First-principles data

Compound & System & Method & Remark & Result \\
\hline
amorphous SiO2 with 4.1 OH per nm² & reaction [C6H4N3]* + Ru(tmm)(CO)3 → [C6H4N3]Ru(tmm)(CO)2* + CO (Ru(tmm)(CO)3 = tricarbonyl(trimethylenemethane)ruthenium) at a full inhibitor layer of benzotriazole (bound by benzotriazole + OH* → C6H4N3* + H2O; 2.1 per nm²), 1.45 nm² cell, gas at 10 Pa & transition-state theory on optB88-vdW//r2SCAN+rVV10 & not checked against measurements; from a constrained structure, not a true saddle; one patch of a glass that a learned potential made; the slab has a lower form; the true top may be higher; with estimated vibrations & activation energy of the reaction from the adsorbed state, from the local Arrhenius slope at 250 °C 1.14 eV; log10 of the rate constant from the adsorbed state in s⁻¹ at 250 °C 0.9; log10 of the reaction probability at 250 °C -7.6 \\
bare Ru(0001) surface & reaction Ta(NMe2)5 → C10H29N5Ta* + H* (by C-H scission; Ta(NMe2)5 = pentakis(dimethylamido)tantalum) at a full inhibitor layer of acetic acid (bound by AcOH → C2H3O2* + ½ H2; 7.6 per nm²), less one molecule per cell,, 10 Pa gas pressure, 1.57 nm² cell & transition-state theory on r2SCAN+rVV10 & not checked against measurements; with estimated vibrations & activation energy of the reaction from the adsorbed state, from the local Arrhenius slope at 250 °C 1.62 eV; log10(ν / s⁻¹) of the reaction out of the adsorbed state at 250 °C 9.6; log10 of the rate constant from the adsorbed state in s⁻¹ at 250 °C -6.0; log10 of the reaction probability at 250 °C -20.8 \\
β-Si$_{3}$N$_{4}$(0001) with 6.0 Si-H/nm² and 6.0 NH/nm² & reaction Si-H* + aniline → Si-NHPh* + H2, 10 Pa gas pressure, 1.50 nm² cell & transition-state theory on r2SCAN+rVV10 & this method missed its lab check on sticking probabilities & activation energy of the reaction from the adsorbed state, from the local Arrhenius slope at 250 °C 2.19 eV; log10(ν / s⁻¹) of the reaction out of the adsorbed state at 250 °C 12.2; log10 of the rate constant from the adsorbed state in s⁻¹ at 250 °C -8.9; decadic logarithm of the reverse reaction rate constant, k in s⁻¹, at 250 °C -12.4; log10 of the reaction probability at 250 °C -20.8 \\
bare W(110) & reaction Ta(NtBu)(NMe2)3 → C10H26N4Ta* + H* (by C-H scission; Ta(NtBu)(NMe2)3 = (tert-butylimido)tris(dimethylamido)tantalum) at a full inhibitor layer of butanethiol (bound by BuSH → C4H9* + S* + ½ H2; 2.7 per nm²), 1.48 nm² cell, gas at 10 Pa & transition-state theory on optB88-vdW//r2SCAN+rVV10 & not checked against measurements; with estimated vibrations & activation energy of the reaction from the adsorbed state, from the local Arrhenius slope at 250 °C 0.87 eV; log10 of the rate constant from the adsorbed state in s⁻¹ at 250 °C 0.7; decadic logarithm of the reverse reaction rate constant, k in s⁻¹, at 250 °C 9.4; log10 of the reaction probability at 250 °C -8.9 \\